Relaxed structures from a DFT study of a free-standing (111) film of 4 cation layers cut from brookite (Pbca) TiO2; indexed on a 9.2 × 5.4 × 5.1 Å cell, with 4 HF taken up on each face per 74 Å² cell

They can include metastable forms, forms that only their symmetry keeps from distorting, and reference structures, such as a clean host or a free molecule. Many lattices were held, and may come from another functional. Learned potentials proposed many of the starting structures, and made any amorphous part.

A film (8 F, 8 H, 64 O and 32 Ti atoms), relaxed in r2SCAN+rVV10:
112
Lattice="7.4735 0 0 -3.5117 9.8966 0 0 0 29.8" pbc="T T F"
F -0.092 2.423 7.01
F 0.781 6.127 7.445
H -1.991 6.669 7.643
F 3.358 8.693 7.582
H 2.319 1.555 7.774
F 4.993 3.546 7.756
H 1.66 9.084 7.757
H 3.934 0.124 8.221
O 0.842 9.128 8.292
O 2.985 1.511 8.475
O 4.994 6.639 8.475
Ti -0.722 2.9 8.604
O 2.333 4.226 8.554
Ti 1.253 5.628 9.086
Ti 3.686 3.246 9.168
O -0.493 4.596 9.234
Ti 4.047 8.262 9.224
O -2.082 9.418 9.21
O 2.365 7.064 9.483
O 0.428 1.957 9.658
O 5.432 2.1 9.689
O -0.084 6.974 9.905
Ti -1.679 5.944 10.141
Ti 1.118 8.346 10.217
O 2.834 9.434 10.215
Ti 2.027 0.893 10.291
O 4.355 4.607 10.388
O 2.893 2.613 10.774
O 4.786 7.326 10.873
O -0.001 9.79 10.905
Ti 6.535 1.257 10.973
O 1.457 4.924 11.146
O 0.852 0.634 11.75
Ti 3.174 4.215 11.88
O -0.589 2.931 12.038
O -1.173 5.663 12.003
O 1.408 8.004 12.027
O 5.439 0.917 12.497
Ti 0.305 4.496 12.533
O 3.42 5.956 12.764
Ti -2.305 7.016 12.795
Ti 0.489 9.6 12.899
O -1.147 8.465 12.995
O 4.344 3.346 13.09
O 1.877 3.58 13.243
O 3.854 8.391 13.317
Ti 2.243 7.218 13.531
Ti -2.477 9.843 13.548
O 2.812 0.978 13.618
Ti 5.968 2.481 13.739
O 0.803 6.011 13.847
O -0.675 4.022 14.3
O -0.066 1.297 14.355
O 1.302 8.814 14.369
Ti 3.04 2.733 14.456
O -2.074 6.347 14.605
O 4.778 2.021 15.195
Ti -0.336 5.634 15.345
O 2.769 7.07 15.445
O -2.11 9.45 15.431
O 3.378 4.345 15.5
O 1.9 2.357 15.954
Ti 4.209 5.886 16.061
O -0.109 7.389 16.182
Ti 0.46 1.149 16.269
Ti 1.668 8.42 16.253
O 2.811 9.873 16.484
O 0.827 4.788 16.557
O -1.641 5.021 16.71
O 0.339 9.799 16.806
Ti -1.298 8.664 16.902
Ti 5.008 1.351 17.006
O -0.717 2.411 17.037
Ti 2.398 3.871 17.267
O 4.737 7.45 17.303
O 1.295 0.363 17.774
O 3.877 2.704 17.797
O 3.292 5.436 17.762
Ti -0.471 4.152 17.92
O 1.851 7.734 18.051
O 1.246 3.443 18.654
Ti 3.641 7.11 18.827
O 5.39 1.041 18.927
O -0.808 8.475 18.895
O -0.189 5.754 19.026
O 5.822 3.76 19.412
Ti 0.676 7.474 19.509
Ti 1.584 0.021 19.584
O 3.83 8.829 19.587
Ti 4.382 2.423 19.66
O 2.787 1.393 19.895
O 4.745 6.267 20.11
O 2.276 6.41 20.142
O 0.337 1.303 20.318
Ti 6.129 0.105 20.577
O 3.196 3.771 20.567
Ti -0.982 5.121 20.633
O 1.273 8.845 20.591
Ti 1.45 2.739 20.715
O 0.371 4.142 21.247
Ti 3.426 5.468 21.196
O 5.181 1.728 21.326
O -0.283 6.856 21.326
O -1.65 9.135 21.508
H -1.231 8.243 21.58
F 5.185 4.821 22.044
H 0.383 6.813 22.027
H -2.468 9.18 22.045
H 4.694 1.699 22.158
F 3.306 9.571 22.22
F 1.924 2.24 22.356
F 2.798 5.948 22.79

A film (8 F, 8 H, 64 O and 32 Ti atoms), relaxed in r2SCAN+rVV10:
112
Lattice="7.4735 0 0 -3.5117 9.8966 0 0 0 29.8" pbc="T T F"
F -0.061 2.448 6.986
H 4.912 4.235 7.09
F 0.847 6.11 7.416
F 3.408 8.611 7.641
O 4.988 3.501 7.709
H 1.676 9.091 7.768
H -2.022 9.618 8.145
H 3.982 0.165 8.252
O 0.858 9.152 8.299
O 2.988 1.492 8.628
Ti -0.723 2.901 8.566
O 2.348 4.23 8.59
F 4.914 6.548 8.553
Ti 3.677 3.106 9.105
Ti 1.238 5.577 9.058
O -2.059 9.344 9.072
O -0.483 4.588 9.236
Ti 3.895 8.149 9.36
O 2.352 7.038 9.507
O 0.426 1.916 9.642
O 5.45 2.104 9.687
O -0.116 6.967 9.874
Ti 2.104 1.022 10.224
Ti -1.697 5.897 10.182
Ti 1.024 8.345 10.234
O 2.822 9.406 10.227
O 4.373 4.594 10.42
O 2.861 2.608 10.847
O 4.815 7.367 10.885
O -0.041 9.756 10.915
Ti 6.568 1.274 10.98
O 1.459 4.93 11.158
O 0.834 0.603 11.727
Ti 3.198 4.261 11.866
O -0.58 2.93 12.034
O -1.18 5.668 12.004
O 1.395 7.995 12.026
O 5.432 0.92 12.484
Ti 0.326 4.502 12.552
O 3.422 5.971 12.768
Ti -2.296 7.03 12.854
Ti 0.498 9.6 12.912
O -1.143 8.468 13.021
O 4.342 3.355 13.095
O 1.87 3.596 13.265
O 3.855 8.391 13.322
Ti -2.484 9.876 13.489
O 2.805 0.985 13.612
Ti 2.236 7.234 13.55
Ti 5.96 2.491 13.728
O 0.798 6.015 13.85
O -0.065 1.299 14.348
O -0.685 4.024 14.3
Ti 3.028 2.74 14.443
O 1.311 8.815 14.373
O -2.074 6.355 14.622
O 4.78 2.012 15.193
Ti -0.322 5.624 15.371
O -2.114 9.451 15.434
O 3.39 4.341 15.506
O 2.768 7.067 15.46
O 1.905 2.35 15.955
Ti 4.213 5.873 16.086
O -0.097 7.383 16.195
Ti 0.471 1.125 16.256
Ti 1.678 8.399 16.301
O 0.835 4.768 16.543
O 2.811 9.872 16.494
O -1.636 5.013 16.714
O 0.338 9.8 16.791
Ti -1.297 8.672 16.887
Ti 4.997 1.349 16.975
O -0.719 2.392 17.047
Ti 2.395 3.863 17.264
O 4.746 7.455 17.321
O 1.308 0.367 17.778
O 3.889 2.703 17.798
O 3.284 5.441 17.768
Ti -0.487 4.095 17.933
O 1.866 7.764 18.083
O 1.249 3.439 18.651
Ti 3.613 7.139 18.815
O -0.759 8.507 18.893
O 5.36 1 18.955
O -0.15 5.755 18.969
O 5.804 3.786 19.375
Ti 1.671 0.027 19.576
Ti 0.597 7.361 19.568
O 3.852 8.856 19.586
Ti 4.407 2.485 19.666
O 2.811 1.409 19.904
O 4.738 6.271 20.101
O 2.278 6.433 20.162
O 0.365 1.32 20.308
Ti 6.266 0.244 20.49
O 3.209 3.782 20.587
Ti 1.482 2.79 20.74
Ti -0.95 5.261 20.681
O 1.279 8.872 20.75
O 0.374 4.137 21.21
Ti 3.448 5.509 21.203
O -0.291 6.864 21.183
O 5.257 1.793 21.292
O -1.648 9.118 21.508
H -1.26 8.209 21.553
H 1.269 8.566 21.667
F 5.213 4.786 22.028
H -2.466 9.173 22.041
H 5.318 2.177 22.172
F 3.281 9.644 22.193
F 1.874 2.25 22.383
F 2.992 6.084 22.814

A film (8 F, 8 H, 64 O and 32 Ti atoms), relaxed in r2SCAN+rVV10:
112
Lattice="7.4735 0 0 -3.5117 9.8966 0 0 0 29.8" pbc="T T F"
F -0.302 2.272 7.001
F 0.827 6.112 7.438
H 4.84 6.18 7.649
F 3.383 8.618 7.625
F 4.961 3.581 7.786
H 1.658 9.092 7.774
H -2.072 9.688 8.147
H 3.963 0.158 8.262
O 0.839 9.145 8.306
O 4.916 6.573 8.524
O 2.992 1.501 8.631
Ti -0.748 2.854 8.612
O 2.327 4.225 8.605
Ti 3.653 3.103 9.134
Ti 1.219 5.572 9.081
O -2.087 9.387 9.066
O -0.509 4.581 9.229
Ti 3.908 8.122 9.328
O 2.336 7.044 9.51
O 0.424 1.933 9.653
O 5.437 2.093 9.713
O -0.112 6.956 9.911
Ti -1.708 5.875 10.149
Ti 2.099 1.005 10.244
Ti 1.031 8.335 10.235
O 2.812 9.406 10.231
O 4.369 4.577 10.439
O 2.852 2.608 10.846
O 4.815 7.365 10.861
O -0.052 9.757 10.922
Ti 6.563 1.229 11.005
O 1.45 4.924 11.162
O 0.835 0.603 11.731
Ti 3.184 4.263 11.882
O -0.586 2.923 12.048
O -1.188 5.661 12.015
O 1.39 8 12.035
O 5.424 0.914 12.494
Ti 0.304 4.492 12.552
O 3.418 5.973 12.763
Ti -2.293 7.017 12.834
Ti 0.475 9.602 12.913
O -1.149 8.463 13.022
O 4.336 3.354 13.102
O 1.866 3.597 13.27
O 3.849 8.391 13.317
Ti 2.233 7.234 13.544
Ti -2.493 9.862 13.518
O 2.796 0.984 13.615
Ti 5.951 2.492 13.744
O 0.796 6.017 13.858
O -0.688 4.025 14.311
O -0.075 1.297 14.354
O 1.3 8.819 14.377
Ti 3.026 2.743 14.455
O -2.083 6.351 14.615
O 4.77 2.016 15.2
Ti -0.333 5.638 15.362
O -2.119 9.455 15.435
O 3.375 4.346 15.512
O 2.762 7.072 15.454
O 1.893 2.358 15.962
Ti 4.198 5.885 16.082
O -0.115 7.391 16.187
Ti 0.457 1.145 16.266
Ti 1.663 8.421 16.27
O 2.805 9.873 16.492
O 0.823 4.788 16.565
O -1.645 5.024 16.719
O 0.333 9.799 16.813
Ti -1.311 8.673 16.898
Ti 5.003 1.354 17.006
O -0.723 2.412 17.041
Ti 2.392 3.864 17.276
O 4.73 7.452 17.312
O 1.288 0.365 17.779
O 3.871 2.704 17.804
O 3.286 5.436 17.771
Ti -0.481 4.146 17.928
O 1.845 7.733 18.059
O 1.239 3.442 18.661
Ti 3.637 7.111 18.839
O 5.385 1.042 18.935
O -0.813 8.475 18.904
O -0.194 5.753 19.034
O 5.815 3.76 19.418
Ti 0.665 7.475 19.518
Ti 1.58 0.019 19.589
O 3.825 8.83 19.593
Ti 4.376 2.42 19.668
O 2.782 1.393 19.902
O 4.74 6.267 20.12
O 2.272 6.411 20.151
O 0.332 1.303 20.324
Ti 6.124 0.106 20.582
O 3.19 3.771 20.573
Ti -0.988 5.122 20.639
O 1.268 8.846 20.597
Ti 1.444 2.738 20.723
Ti 3.419 5.466 21.205
O 5.177 1.729 21.334
O 0.365 4.141 21.252
O -0.288 6.857 21.333
O -1.657 9.138 21.515
H -1.239 8.246 21.589
H 0.378 6.813 22.034
F 5.179 4.82 22.052
H -2.476 9.183 22.05
H 4.692 1.701 22.167
F 3.302 9.572 22.224
F 1.918 2.241 22.364
F 2.789 5.943 22.799

A film (8 F, 8 H, 64 O and 32 Ti atoms), relaxed in r2SCAN+rVV10:
112
Lattice="7.4735 0 0 -3.5117 9.8966 0 0 0 29.8" pbc="T T F"
F -0.292 2.287 6.988
F 0.833 6.122 7.423
H 4.846 6.184 7.636
F 3.387 8.622 7.611
F 4.965 3.588 7.776
H 1.662 9.093 7.763
H -2.074 9.698 8.134
H 3.968 0.161 8.249
O 0.843 9.148 8.295
O 4.921 6.577 8.511
O 2.997 1.508 8.62
Ti -0.743 2.864 8.6
O 2.332 4.234 8.593
Ti 3.656 3.112 9.123
Ti 1.223 5.581 9.065
O -2.085 9.394 9.052
O -0.503 4.589 9.216
Ti 3.913 8.126 9.314
O 2.34 7.05 9.497
O 0.427 1.939 9.641
O 5.441 2.102 9.702
O -0.106 6.962 9.9
Ti -1.703 5.887 10.138
Ti 2.108 1.01 10.231
Ti 1.035 8.343 10.228
O 2.815 9.412 10.217
O 4.374 4.585 10.43
O 2.856 2.615 10.835
O 4.819 7.371 10.848
O -0.047 9.761 10.91
Ti 6.565 1.233 10.989
O 1.457 4.931 11.154
O 0.84 0.608 11.719
Ti 3.193 4.273 11.872
O -0.579 2.929 12.038
O -1.183 5.667 12.006
O 1.398 8.005 12.027
O 5.433 0.916 12.482
Ti 0.31 4.506 12.541
O 3.426 5.978 12.758
Ti -2.288 7.018 12.834
Ti 0.49 9.597 12.914
O -1.143 8.468 13.012
O 4.341 3.355 13.092
O 1.87 3.602 13.262
O 3.857 8.395 13.309
Ti 2.236 7.243 13.547
Ti -2.486 9.868 13.497
O 2.804 0.987 13.608
Ti 5.965 2.498 13.722
O 0.803 6.021 13.848
O -0.065 1.3 14.344
O -0.684 4.029 14.299
Ti 3.025 2.744 14.435
O 1.309 8.82 14.372
O -2.072 6.361 14.61
O 4.78 2.015 15.19
Ti -0.317 5.632 15.365
O -2.113 9.453 15.428
O 3.391 4.347 15.501
O 2.773 7.076 15.455
O 1.905 2.355 15.952
Ti 4.216 5.878 16.078
O -0.096 7.389 16.192
Ti 0.472 1.133 16.252
Ti 1.682 8.405 16.303
O 0.837 4.774 16.539
O 2.813 9.878 16.491
O -1.633 5.021 16.708
O 0.339 9.804 16.788
Ti -1.294 8.676 16.885
Ti 4.996 1.358 16.966
O -0.718 2.398 17.042
Ti 2.398 3.87 17.259
O 4.749 7.46 17.318
O 1.31 0.371 17.773
O 3.89 2.709 17.794
O 3.287 5.447 17.762
Ti -0.486 4.103 17.928
O 1.867 7.768 18.081
O 1.25 3.445 18.646
Ti 3.616 7.143 18.812
O -0.758 8.511 18.89
O 5.362 1.005 18.952
O -0.149 5.761 18.965
O 5.806 3.792 19.371
Ti 1.671 0.033 19.572
Ti 0.599 7.366 19.568
O 3.854 8.861 19.583
Ti 4.41 2.489 19.661
O 2.813 1.415 19.9
O 4.739 6.276 20.098
O 2.28 6.438 20.159
O 0.367 1.326 20.303
Ti 6.268 0.25 20.486
O 3.21 3.788 20.583
Ti 1.484 2.796 20.735
Ti -0.949 5.265 20.677
O 1.28 8.878 20.748
O 0.376 4.143 21.207
Ti 3.449 5.513 21.2
O -0.29 6.868 21.18
O 5.26 1.799 21.289
H -1.26 8.215 21.55
O -1.646 9.125 21.504
H 1.27 8.574 21.666
F 5.215 4.791 22.025
H -2.464 9.18 22.037
H 5.319 2.182 22.169
F 3.282 9.65 22.189
F 1.876 2.256 22.377
F 2.992 6.084 22.812

A film (8 F, 8 H, 64 O and 32 Ti atoms), relaxed in r2SCAN+rVV10:
112
Lattice="7.4735 0 0 -3.5117 9.8966 0 0 0 29.8" pbc="T T F"
F -0.308 2.289 6.987
F 0.822 6.13 7.421
H 4.831 6.191 7.637
F 3.377 8.634 7.609
F 4.955 3.599 7.775
H 1.651 9.108 7.759
H -2.08 9.708 8.134
H 3.957 0.175 8.248
O 0.833 9.161 8.292
O 4.911 6.588 8.51
O 2.986 1.518 8.619
Ti -0.754 2.871 8.599
O 2.322 4.243 8.592
Ti 3.646 3.119 9.122
Ti 1.213 5.59 9.063
O -2.094 9.404 9.052
O -0.514 4.598 9.214
Ti 3.902 8.138 9.312
O 2.33 7.061 9.493
O 0.418 1.949 9.639
O 5.431 2.11 9.7
O -0.117 6.972 9.896
Ti -1.713 5.891 10.134
Ti 2.096 1.02 10.234
Ti 1.023 8.353 10.222
O 2.806 9.422 10.215
O 4.364 4.595 10.427
O 2.847 2.625 10.834
O 4.809 7.381 10.847
O -0.057 9.771 10.907
Ti 6.558 1.243 10.99
O 1.446 4.941 11.15
O 0.83 0.618 11.718
Ti 3.18 4.284 11.872
O -0.59 2.94 12.035
O -1.193 5.677 12.002
O 1.387 8.016 12.022
O 5.421 0.929 12.48
Ti 0.3 4.512 12.538
O 3.415 5.99 12.753
Ti -2.299 7.033 12.818
Ti 0.48 9.607 12.909
O -1.153 8.477 13.009
O 4.331 3.37 13.091
O 1.861 3.614 13.26
O 3.846 8.406 13.306
Ti 2.227 7.258 13.54
Ti -2.495 9.877 13.504
O 2.793 0.999 13.602
Ti 5.949 2.508 13.725
O 0.792 6.033 13.845
O -0.076 1.313 14.337
O -0.694 4.042 14.297
Ti 3.018 2.748 14.435
O 1.298 8.832 14.365
O -2.085 6.366 14.604
O 4.768 2.031 15.185
Ti -0.327 5.647 15.35
O 2.759 7.085 15.446
O -2.117 9.468 15.424
O 3.374 4.359 15.509
O 1.894 2.371 15.948
Ti 4.204 5.905 16.063
Ti 0.456 1.157 16.247
O -0.114 7.404 16.178
Ti 1.663 8.417 16.301
O 0.825 4.791 16.543
O 2.803 9.89 16.478
O -1.65 5.042 16.709
O 0.332 9.814 16.797
Ti -1.3 8.69 16.888
Ti 5.005 1.366 16.977
O -0.719 2.428 17.019
Ti 2.4 3.893 17.247
O 4.721 7.477 17.303
O 1.287 0.386 17.77
O 3.862 2.714 17.785
O 3.276 5.454 17.758
Ti -0.5 4.155 17.922
O 1.856 7.761 18.059
O 1.232 3.478 18.676
Ti 3.575 7.17 18.786
O 5.399 1.071 18.915
O -0.801 8.515 18.888
O -0.179 5.786 18.971
O 5.832 3.779 19.39
Ti 4.44 2.48 19.633
O 3.844 8.857 19.601
Ti -1.899 9.893 19.558
Ti 0.652 7.495 19.688
O 2.777 1.429 19.903
O 4.711 6.28 20.071
O 2.268 6.47 20.173
O 0.327 1.34 20.286
O 3.207 3.816 20.496
Ti 6.149 0.165 20.578
Ti 1.467 2.717 20.575
Ti -1.082 5.416 20.555
O 1.264 8.945 20.613
Ti 3.396 5.453 21.206
O -0.34 6.912 21.197
O 5.183 1.78 21.323
O 0.322 4.197 21.304
O -1.634 9.201 21.529
H -1.197 8.322 21.634
F 5.157 4.909 22.037
H 4.643 1.696 22.119
H -2.455 9.248 22.061
F 3.329 9.635 22.22
F 1.856 2.417 22.307
H 0.473 4.282 22.256
F 2.678 5.683 22.813

A film (8 F, 8 H, 64 O and 32 Ti atoms), relaxed in r2SCAN+rVV10:
112
Lattice="7.4735 0 0 -3.5117 9.8966 0 0 0 29.8" pbc="T T F"
F -0.006 2.67 6.983
H 2.232 4.118 7.54
F 0.844 5.974 7.488
F 3.327 8.649 7.575
H -1.948 6.696 7.679
H 1.635 9.041 7.733
F 5.008 3.489 7.766
H 3.889 0.069 8.164
O 0.815 9.086 8.265
O 2.37 4.19 8.495
O 4.985 6.61 8.473
O 3.033 1.476 8.601
Ti -0.705 2.931 8.594
Ti 3.776 2.972 9.243
Ti 1.227 5.672 9.221
Ti 4.017 8.226 9.218
O -2.084 9.343 9.184
O -0.513 4.575 9.296
O 2.367 7.049 9.511
O 0.427 1.924 9.629
O 5.457 2.108 9.726
O -0.083 6.962 9.892
Ti 2.041 0.895 10.113
Ti -1.746 5.903 10.16
Ti 1.081 8.393 10.235
O 2.811 9.43 10.194
O 4.336 4.611 10.407
O 2.874 2.603 10.828
O 4.769 7.319 10.881
O -0.017 9.771 10.908
Ti 6.596 1.219 11.016
O 1.461 4.911 11.12
O 0.837 0.626 11.74
Ti 3.19 4.234 11.878
O -0.585 2.936 12.039
O -1.168 5.675 12.009
O 1.406 8.004 12.024
O 5.444 0.914 12.494
Ti 0.293 4.491 12.549
O 3.411 5.963 12.776
Ti -2.313 7.025 12.806
Ti 0.481 9.595 12.906
O -1.151 8.47 13
O 4.342 3.352 13.091
O 1.869 3.6 13.254
O 3.851 8.396 13.32
Ti 2.237 7.236 13.546
Ti -2.48 9.866 13.507
O 2.806 0.986 13.617
Ti 5.957 2.484 13.74
O 0.797 6.019 13.85
O -0.068 1.305 14.348
O -0.68 4.031 14.289
Ti 3.022 2.735 14.449
O 1.296 8.818 14.369
O -2.078 6.352 14.61
O 4.774 2.028 15.192
Ti -0.327 5.645 15.352
O -2.112 9.458 15.432
O 3.376 4.348 15.512
O 2.764 7.075 15.453
O 1.898 2.36 15.951
Ti 4.212 5.896 16.061
O -0.11 7.393 16.184
Ti 0.458 1.144 16.255
Ti 1.664 8.41 16.296
O 0.826 4.78 16.548
O 2.806 9.88 16.481
O -1.646 5.027 16.71
O 0.335 9.806 16.802
Ti -1.298 8.68 16.895
Ti 5.008 1.354 16.996
O -0.715 2.416 17.026
Ti 2.403 3.889 17.252
O 4.725 7.465 17.307
O 1.289 0.375 17.777
O 3.864 2.704 17.792
O 3.28 5.443 17.763
Ti -0.495 4.146 17.924
O 1.859 7.754 18.062
O 1.234 3.469 18.681
Ti 3.574 7.161 18.787
O 5.399 1.06 18.921
O -0.799 8.506 18.893
O -0.179 5.777 18.973
O 5.833 3.769 19.394
Ti 4.441 2.476 19.641
O 3.846 8.847 19.608
Ti -1.897 9.883 19.567
Ti 0.655 7.485 19.689
O 2.778 1.418 19.909
O 4.712 6.272 20.076
O 2.268 6.457 20.173
O 0.328 1.33 20.29
O 3.208 3.805 20.503
Ti 6.152 0.153 20.584
Ti 1.468 2.708 20.579
Ti -1.081 5.408 20.558
O 1.268 8.933 20.618
Ti 3.399 5.447 21.208
O -0.337 6.903 21.201
O 5.184 1.77 21.328
O 0.324 4.189 21.306
O -1.631 9.191 21.536
H -1.193 8.311 21.639
F 5.159 4.892 22.036
H 4.643 1.685 22.123
H -2.451 9.236 22.069
F 3.33 9.629 22.228
F 1.854 2.406 22.312
H 0.468 4.268 22.26
F 2.692 5.695 22.817
